Simulation summary

Within DFT (PBEsol), anatase-type SnO2 (space group I41/amd) is found to have a relative energy E_rel (reference: Cc structure) of -359.1 meV/atom.